- free pair of neutral lithium and gold atoms, lowest state found, V(r)/(Z_1Z_2e²/4πε_0r): scalar-relativistic r²SCAN (remark: not checked against measurements) screening function of the repulsive pair potential at 1.5 Å 0.000610, screening function of the repulsive pair potential at 1.6 Å -9.37e-05, screening function of the repulsive pair potential at 1.8 Å -0.00107
- acetylacetone (enol) adsorbed on bare rutile TiO2(110), undissociated, 0.87 molecules/nm²: RPBE-D3//r²SCAN+rVV10 (remark: depends on the slab's thickness; at best metastable, as a reacted form is lower in r2SCAN+rVV10) adsorption energy (negative if bound) -1.26 eV
- clean TiN (100) facet, bis(ethylbenzene)molybdenum adsorbed on a full inhibitor layer of acetylacetone (enol) (bound by Hacac → C5H7O2* + ½ H2; 3.4 per nm²), simulation cell cross-section 1.78 nm²: transition-state theory on rev-vdW-DF2//r²SCAN+rVV10 (remark: not checked against measurements; with estimated vibrations) log10(k$_{des}$/s⁻¹) for molecular desorption at 150 °C 12.8
- amorphous oxide of In and Zn in the atomic ratio 1:3, Zn atom (bonded to 3 O; to 4 O without the defect; 3.52 Å from the defect) at an O vacancy holding one H (charge -1; as H on metal; the missing O was bonded to 1 In and 3 Zn; nearest metals Zn at 1.9 Å, Zn at 2.0 Å, Zn at 2.1 Å, In at 2.1 Å and Zn at 3.0 Å): r2SCAN meta-GGA (remark: not checked against measurements; a learned potential made the glass; it may ionize in a larger cell; metals trap two of the electrons, and in HSE06 such forms are almost never as stable as charge +1; without the cell's charged background, about 0.2 eV higher per unit of positive charge; with the core hole its sign may differ) initial-state chemical shift of the Zn 1s binding energy from its mean in the defect-free film 0.65 eV, initial-state chemical shift of the Zn 1s XPS binding energy from the same atom's defect-free value 0.06 eV
- SiMe3Cl adsorbed on Co(0001), with a full layer of H in fcc hollows, undissociated, 1.19 molecules/nm²: r²SCAN+rVV10 (remark: not checked against measurements) adsorption energy (negative if bound) -0.41 eV
- gaseous C6F14⁻, doublet, much stretched, anion of: perfluorohexane: ωB97X-D3(BJ) minimum Hirshfeld atomic spin population ρ$_s$(C) 0.00, maximum Hirshfeld spin population on a single C atom 0.46
- gas-phase dissociative electron attachment e⁻ + MoCl(OMe) → MoCl⁻ + OCH3: PBE0-D3(BJ)//ωB97X-D3(BJ) (remark: not checked against measurements; a ground state's spin is unsure) thermodynamic threshold (T = 0 K) 2.27 eV
- the gas-phase dissociative ionization e⁻ + SiF2(NMe2) → SiF(NMe2)⁺ + F + 2 e⁻: ωB97M-V//ωB97X-D3(BJ) (remark: not checked against measurements) thermodynamic threshold (T = 0 K) 13.27 eV
- the gas-phase reaction Sn(OtBu)4 + H2S → Sn(OtBu)3(SH) + tBuOH: PBE0-D3(BJ) (remark: not checked against measurements; the barrier from the reactants' complex may be much higher) one-step activation enthalpy at 298 K relative to the separated reactants 15.5 kJ mol⁻¹, activation entropy ΔS‡ at 298 K and 1 bar, elementary step, referenced to the isolated reactants -159 J/(mol K)
- CH3CCHN(CH3)CH3(ads) → CH3CCN(CH3)CH3(ads) + H(ads) on NiAl(110) with mixed Al/Ni termination: rev-vdW-DF2 stretched C-H bond length in the TS geometry (bond breaking) 1.63 Å, rigid-slab imaginary frequency at the first-order saddle point, given as a positive number 789 1/cm, net adsorbate charge at the transition state from Bader analysis -1.30 e, ZPE difference between transition state and initial state -0.15 eV
- surface reaction CH$_2$CCH$_2$(ads) + O(ads) → CH$_2$CCH(ads) + OH(ads) on Mo(111): optB88-vdW//rev-vdW-DF2 (remark: not checked against measurements) reaction energy for separately adsorbed reactants and products -0.03 eV
- zinc-blende GaP (space group F$\bar{4}$3m, cubic), P$_{\mathrm{i}}$, charge 0, spin 1/2, about Cs symmetry, nucleus: Ga with 4 P at 2.36 to 2.37 Å, 5.42 Å from the atom with the most spin, mean of 2 alike: PBEsol on HSE06 geometries spin density integrated over the atom's Voronoi cell 0.011 electrons
- cubic AlAs, C$_{\mathrm{As}}$, net charge -1 per defect, number density 1 x 10^20/cm^3, scattering by free charge carriers excluded: HSE06 (partly with r²SCAN force constants) + T-matrix and Boltzmann transport (remark: the same calculation in r2SCAN missed its lab check on dopants that give free carriers; the defect's scattering is probably a little low) phonon thermal conductivity at 300 K with defect-induced force-constant changes but no mass difference 57.9 W/(m K)
- RhSi (space group P213), off-center O on Si's site: RPBE (remark: not checked against measurements) relative formation energy of O (most stable site = 0) under extreme Rh-rich conditions, at which a native defect forms at no energy cost 0.00 eV, relative formation energy of O (most stable site = 0) under extreme Si-rich conditions, at which a native defect forms at no energy cost 2.55 eV, E$_f$ − E$_f$,min for O sites at mid-range chemical potentials 0.56 eV
- M-phase (P21/c) HfO$_2$ (010) film with 6 layers of metal ions and vacuum on both sides, F substituted for O at 2 F per O, 1 O replaced per 26 Å² on each face: r²SCAN+rVV10 (remark: not checked against measurements; the k-mesh can miss a band edge) ionization energy averaged over both surfaces 8.37 eV, electron affinity averaged over both surfaces 3.61 eV, theoretical bandgap energy (counting any surface states) 4.77 eV
- gas-phase dipolar dissociation e⁻ + InCl$_3$(PH$_3$) → InCl$_3$⁻ + PH$_3$⁺ + e⁻: PBE0-D3(BJ)//ωB97X-D3(BJ) (remark: not checked against measurements) thermodynamic threshold (T = 0 K) 8.01 eV
- O vacancy with added F near the amorphous SiO$_2$/amorphous InGaZnO$_4$ interface, depth in a-InGaZnO$_4$ = 1.2 Å, relative to interface 2: HISS (remark: one site in one model; shallow levels aren't counted) stable charge q between the valence and conduction band edges of a-InGaZnO$_4$ 1 e
- three-coordinated Ge defect (2 × Ge, 1 × O neighbors) near the interface of Ge(001) with Al$_2$O$_3$, 0.2 Å into the Ge from interface 2, the lower (001) face of Ge against Al2O3, Fermi level at the VBM of Ge, against H2 molecules: HISS (remark: one site in one model; not checked against measurements) formation energy starting from the H-saturated site, charge state q = +1 0.27 eV, formation energy starting from the H-saturated site, charge state q = 0 0.77 eV, formation energy starting from the H-saturated site, charge state q = -1 1.21 eV
- a-In–Ga–Zn–O with cation ratio In:Ga:Zn = 1:3:2, O atom (bonded to 2 Ga and 1 Zn; 3.52 Å from the defect) at an O vacancy holding one H (charge +1; as H on metal; the missing O was bonded to 1 In, 1 Ga and 1 Zn; nearest metals Zn at 1.8 Å, In at 2.2 Å, Ga at 2.7 Å, Zn at 3.3 Å and Zn at 3.7 Å): r2SCAN meta-GGA (remark: such values missed their lab check; a learned potential made the glass) ¹⁷O C_Q 5.05 MHz, EFG asymmetry parameter η 0.47
- hydroxylated MgO(111), with 13.1 bridging OH per nm², C atom (bonded to 3 H and Al; one of 2 alike) of intact adsorbed AlMe2Cl, coverage 1.09 per nm²: r²SCAN+rVV10 internuclear distance of the carbon-hydrogen bond 1.10 Å, internuclear distance of the carbon-aluminum bond 1.98 Å, height h above the top non-H atom of the adsorbate-free slab 2.9 Å
- sinoite (Si$_2$N$_2$O), F$_{\mathrm{O}}$–O$_{\mathrm{N}}$ pair, most stable geometry for each charge state: r2SCAN meta-GGA (remark: not checked against measurements) relaxation volume ΔV$_{rel}$ of the 0 charge state -2.6 Å3, slope of the defect formation energy versus biaxial strain in the (001) plane (tensile positive) for charge state 0 78 meV/%, formation energy change per unit tensile strain under [100] uniaxial stress, defect charge 0 115 meV/%
- aqueous cleavage of the Si-O bond of SiF3-OGe(OH)3 (a cluster model of SiGe's oxide) by water (helped by H3PO4), microsolvated by 3 extra waters, 1 mol/L etchant, associative route: LC-ωPBE-D3(BJ)/SMD//B3LYP-D4 (remark: this method missed its lab check) maximum Gibbs energy rise from the reactants or any minimum to a later transition state at 25 °C 43.3 kJ mol⁻¹, per-bond log10 TST rate (rate in s⁻¹) for 1 M etchant at T = 25 °C 5.2
- amorphous oxide of Ga and Zn in the atomic ratio 1:2, Zn atom (bonded to 4 O; 3.48 Å from the defect) at an O vacancy holding one H (charge -1; as H on metal; the missing O was bonded to 4 Zn; nearest metals Zn at 1.6 Å, Zn at 1.8 Å, Zn at 1.9 Å, Zn at 2.1 Å and Zn at 2.9 Å): LAK on r²SCAN geometries (remark: such values missed their lab check; a learned potential made the glass; it may ionize in a larger cell; metals trap two of the electrons, and in HSE06 such forms are almost never as stable as charge +1) nuclear quadrupole coupling constant C_Q of ⁶⁷Zn 9.6 MHz
- InGaZnO$_4$ (amorphous), reaction Zn-O + H2O → Zn-OH + H-O of one molecule with one Zn-O bond, one typical site with d(Zn–O) = 1.89 Å, CN(attacked Zn) = 4 O, CN(leaving O) = 2 Ga + 1 Zn, angles at O = 114° and 128° to this bond: PBE0-D3(BJ) on r²SCAN+rVV10 geometries (remark: the same calculation in r2SCAN+rVV10 missed its lab check on reaction energies; a learned potential made the glass; other bonds change too; the search is unsure in glasses with a metal; the attacked bond doesn't fully break) ΔE$_r$ with respect to the isolated gas molecule and the empty glass host (exothermic if < 0) 0.16 eV